Calculations on InGeBi [Cm, No. 8] with PBEsol yield an average DOS within approximately ±0.2 eV of the Fermi level of 0.539 states/eV per atom and an average Fermi velocity of 10.06 10⁵ m/s.